DFT results

Formula; Space group; Case; Method; Remark; Result
Cd4ZnO5; I4; electrons; HSE06 with spin–orbit coupling; -; "thermoelectric power at 600 K and a carrier density of 1e+18 cm⁻³ -361 μV/K; thermoelectric power at 600 K and a carrier density of 1e+19 cm⁻³ -176 μV/K; thermoelectric power at 600 K and a carrier density of 1e+20 cm⁻³ -53 μV/K"
ordered TiGe0.25Si1.75; I2_12_12_1; -; DFT-r2SCAN; -; "phonon contribution to the Helmholtz free energy (T = 50 K) 50 meV atom⁻¹; phonon contribution to the Helmholtz free energy (T = 100 K) 49 meV atom⁻¹; phonon contribution to the Helmholtz free energy (T = 200 K) 40 meV atom⁻¹; phonon contribution to the Helmholtz free energy (T = 298 K) 21 meV atom⁻¹; phonon contribution to the Helmholtz free energy (T = 600 K) -74 meV atom⁻¹; phonon contribution to the Helmholtz free energy (T = 1000 K) -258 meV atom⁻¹"
MgCr2O6; Amm2; -; r2SCAN+U and HSE06; -; "stiffness coefficient c44 11.3 GPa; stiffness coefficient c55 4.8 GPa; stiffness coefficient c66 23.9 GPa"
half-Heusler HfRhBi; -; T = 600 K; DFT-r2SCAN; -; "median heat-carrier MFP 25 nm; median v_g of heat-carrying phonons 2.1 km s⁻¹; median phonon lifetime (heat-carrying modes) 9.2 ps"
NdTm3S6; P21/m; -; DFT-r2SCAN; -; static dielectric constant 15.4
PtGe2Te2Se2; C2/m; -; r2SCAN with spin–orbit coupling; The undoped crystal's own electrons and holes change the coefficient by 10 μV/K or more up to 10¹⁸ per cm³ at 300 K, up to 10¹⁹ at 600 K and up to 10²⁰ at 900 K, and the second set's often at heavier doping and lower temperature too. Those values, of which some even have their sign reversed, hang on the gap, and on giving electrons and holes the same relaxation time. r2SCAN usually makes a gap too narrow. HSE06 gives these bands a gap of 0.40 eV; "intrinsic S at T = 300 K along the principal axis with the smallest σ -122 μV/K; intrinsic S at T = 600 K along the principal axis with the smallest σ -68 μV/K; intrinsic S at T = 900 K along the principal axis with the smallest σ -34 μV/K"
MgAl2Se4; R-3m; -; r2SCAN and r2SCAN+rVV10; -; "electronic contribution to the dielectric constant 5.24; ionic contribution to the dielectric constant 2.91; index of refraction (n) 2.29; linear birefringence 0.057; sub-bandgap reflectance 0.154; electronic polarizability 23.5 Å³ per formula unit"
C14H16N14Zn; C2/m; conduction electrons; r2SCAN with spin–orbit coupling; -; "thermoelectric power at 600 K and a carrier density of 1e+18 cm⁻³ -672 μV/K; thermoelectric power at 600 K and a carrier density of 1e+19 cm⁻³ -474 μV/K; thermoelectric power at 600 K and a carrier density of 1e+20 cm⁻³ -277 μV/K; thermoelectric power at 600 K and a carrier density of 1e+21 cm⁻³ -93 μV/K"
MgHg3S4; P-43m; -; r2SCAN and r2SCAN+rVV10; -; maximum polar LO phonon wavenumber 357 1/cm
Ti2Ni; Fd-3m; -; DFT-r2SCAN; In frozen waves, with the same functional and other k-points, the mode nearest to the one at 128 cm⁻¹ lies at 140, so that frequency is doubtful; incompressibility 147 GPa
ordered CdTe0.25Se0.75; P-43m; conduction electrons; PBEsol on HSE06 bands; -; "drift mobility at 300 K 1100 cm²/Vs; weighted mobility μ_w at 300 K 40 cm²/Vs; diffusion constant at 300 K 28 cm²/s; τ_m(300 K) 74 fs; acoustic phonon contribution to resistivity (to the nearest 5%) 0.00; conductivity mass (300 K) 0.12 m0"
yttrium disulfide; C2/m; -; DFT-r2SCAN; -; volume per atom 23.0 Å3/atom
Y2OS2; P2_1/c; T = 300 K; DFT-r2SCAN; -; "κ_lat 3.9 W/(m K); lattice contribution to thermal conductivity in the isotopically pure limit 3.9 W/(m K); polycrystalline lattice thermal conductivity (100 nm grain size) 2.8 W/(m K); lattice thermal diffusivity (D_lat) 2.1 mm²/s; C_V/V 1.89 MJ/(m³ K); anharmonic phonon line width in % of frequency (heat-capacity-weighted average) 1.4"
Ga2Ti2O7; P2_1/c; -; DFT-r2SCAN; -; specific heat at constant volume at 298 K 0.578 J/(g K)
Y6UO12; R-3; holes in the valence band; HSE06 with spin–orbit coupling; The holes are so heavy that they may hop rather than move in bands, which the calculation assumes; "maximum PF/τ at 300 K 18 ×10¹⁰ W/(m K² s); maximum PF/τ at 600 K 19 ×10¹⁰ W/(m K² s); maximum PF/τ at 900 K 19 ×10¹⁰ W/(m K² s)"
SrAu3In3; Pmmn; -; PBEsol with spin–orbit coupling; -; "resistivity ρ_a at T = 300 K 19 μΩ-cm; resistivity ρ_b at T = 300 K 29 μΩ-cm; electrical resistivity along the c axis at 300 K 34 μΩ-cm"